First-principles data

Task: estimate the r2SCAN result for an O atom (bonded to 2 Ga and 1 Zn; 3.93 Å from the defect) at interstitial H (charge +1; as a hydroxyl; nearest metals Ga at 2.3 Å, Ga at 2.3 Å, Zn at 2.5 Å, In at 2.9 Å and In at 3.0 Å) in a-InGaZnO₄ (low density, 5.53 g/cc) (remark: not checked against measurements; a learned potential made the glass; includes a lasting rearrangement of the glass; without the cell's charged background, about 0.2 eV higher per unit of positive charge; with the core hole its sign may differ).
Answer: initial-state ΔBE(O 1s) vs. the O mean in the defect-free film 0.06 eV and initial-state contribution to the O 1s binding energy shift, referenced to the same atom with no defect present 0.06 eV

Task: estimate the r2SCAN result for an O atom (bonded to 3 Ga; 2.55 Å from the defect) (the lower in shift of 2 such) at an O vacancy holding one H (charge -1; as H on metal; the missing O was bonded to 3 Ga; nearest metals Ga at 1.6 Å, Ga at 1.9 Å, Ga at 2.4 Å, Ga at 3.2 Å and Ga at 3.5 Å) in amorphous Ga2O3 (remark: not checked against measurements; a learned potential made the glass; metals trap two of the electrons, and in HSE06 such forms are almost never as stable as charge +1; without the cell's charged background, about 0.2 eV higher per unit of positive charge; with the core hole its sign may differ).
Answer: initial-state ΔBE(O 1s) vs. the O mean in the defect-free film 0.16 eV and initial-state contribution to the O 1s binding energy shift, referenced to the same atom with no defect present 0.34 eV

Task: estimate the r2SCAN result for an O atom (bonded to 3 In and 1 Ga; 3.31 Å from the defect) at an O vacancy (charge 0; the missing O was bonded to 2 In and 2 Zn; nearest metals In at 1.6 Å, Zn at 1.8 Å, Zn at 2.1 Å, In at 2.3 Å and Ga at 3.7 Å) in amorphous phase of In-Ga-Zn-O with 5:1:6 cation stoichiometry (remark: not checked against measurements; a learned potential made the glass; with the core hole its sign may differ).
Answer: initial-state ΔBE(O 1s) vs. the O mean in the defect-free film 0.69 eV and initial-state contribution to the O 1s binding energy shift, referenced to the same atom with no defect present 0.25 eV

Task: estimate the r2SCAN result for an O atom (bonded to 2 In and 1 Ga; 2.64 Å from the defect) at an O vacancy holding one H (charge +1; as H on metal; the missing O was bonded to 2 Ga and 1 Zn; nearest metals Ga at 1.9 Å, Zn at 1.9 Å, Ga at 2.4 Å, Ga at 2.4 Å and Ga at 3.4 Å) in amorphous In-Ga-Zn oxide (In:Ga:Zn = 2:1:1) (remark: not checked against measurements; a learned potential made the glass; without the cell's charged background, about 0.2 eV higher per unit of positive charge; with the core hole its sign may differ).
Answer: initial-state ΔBE(O 1s) vs. the O mean in the defect-free film -0.22 eV and initial-state contribution to the O 1s binding energy shift, referenced to the same atom with no defect present 0.41 eV

Task: estimate the r2SCAN result for an O atom (bonded to 1 In, 1 Ga and 2 Zn; 3.50 Å from the defect) at an O vacancy (charge +2; the missing O was bonded to 2 In, 1 Ga and 1 Zn; nearest metals In at 2.0 Å, Zn at 2.2 Å, Ga at 2.3 Å, In at 2.7 Å and Zn at 3.3 Å) in amorphous In-Ga-Zn oxide (In:Ga:Zn = 1:3:6) (remark: not checked against measurements; a learned potential made the glass; includes a lasting rearrangement of the glass; without the cell's charged background, about 0.2 eV higher per unit of positive charge; with the core hole its sign may differ).
Answer: initial-state ΔBE(O 1s) vs. the O mean in the defect-free film 0.13 eV and initial-state contribution to the O 1s binding energy shift, referenced to the same atom with no defect present 0.29 eV

Task: estimate the r2SCAN result for an O atom (bonded to 1 Ga and 2 Zn; 3.18 Å from the defect) at interstitial H (charge -1; as a hydroxyl; nearest metals Zn at 2.3 Å, Zn at 2.4 Å, In at 2.5 Å, Ga at 2.6 Å and Ga at 2.8 Å) in amorphous phase of In-Ga-Zn-O with 1:1:2 cation stoichiometry (remark: not checked against measurements; a learned potential made the glass; it may ionize in a larger cell; metals trap two of the electrons, and in HSE06 such forms are almost never as stable as charge +1; without the cell's charged background, about 0.2 eV higher per unit of positive charge; with the core hole its sign may differ).
Answer: initial-state ΔBE(O 1s) vs. the O mean in the defect-free film -0.32 eV and initial-state contribution to the O 1s binding energy shift, referenced to the same atom with no defect present -0.30 eV

Q: What does r2SCAN give for an O atom (bonded to 3 In and 1 Ga; 2.78 Å from the defect) at an O vacancy (charge +2; the missing O was bonded to 4 In; nearest metals In at 2.0 Å, In at 2.2 Å, In at 2.3 Å, In at 3.0 Å and Ga at 3.2 Å) in amorphous indium gallium oxide with an atomic In:Ga ratio of 3:1 (remark: not checked against measurements; a learned potential made the glass; without the cell's charged background, about 0.2 eV higher per unit of positive charge; with the core hole its sign may differ)?
A: The initial-state ΔBE(O 1s) vs. the O mean in the defect-free film is 0.55 eV and the initial-state contribution to the O 1s binding energy shift, referenced to the same atom with no defect present is 0.32 eV.

Q: What does r2SCAN give for an O atom (bonded to 1 In and 2 Ga; 3.51 Å from the defect) at an O vacancy holding one H (charge -1; as H on metal; the missing O was bonded to 1 In and 2 Ga; nearest metals Ga at 1.9 Å, In at 2.5 Å, Ga at 2.7 Å, In at 3.0 Å and In at 3.6 Å) in amorphous phase of In-Ga-Zn-O with 1:2:1 cation stoichiometry (remark: not checked against measurements; a learned potential made the glass; metals trap two of the electrons, and in HSE06 such forms are almost never as stable as charge +1; includes a lasting rearrangement of the glass; without the cell's charged background, about 0.2 eV higher per unit of positive charge; with the core hole its sign may differ)?
A: The initial-state ΔBE(O 1s) vs. the O mean in the defect-free film is 0.19 eV and the initial-state contribution to the O 1s binding energy shift, referenced to the same atom with no defect present is -0.02 eV.

Task: estimate the r2SCAN result for an O atom (bonded to 3 In and 1 Zn; to 2 In and 1 Zn without the defect; 3.56 Å from the defect) at an O vacancy (charge 0; the missing O was bonded to 3 In and 1 Zn; nearest metals Zn at 1.6 Å, In at 1.9 Å, In at 2.5 Å, In at 2.9 Å and In at 3.1 Å) in amorphous phase of In-Ga-Zn-O with 3:1:2 cation stoichiometry (remark: not checked against measurements; a learned potential made the glass; it may ionize in a larger cell; with the core hole its sign may differ).
Answer: initial-state ΔBE(O 1s) vs. the O mean in the defect-free film 0.47 eV and initial-state contribution to the O 1s binding energy shift, referenced to the same atom with no defect present 0.39 eV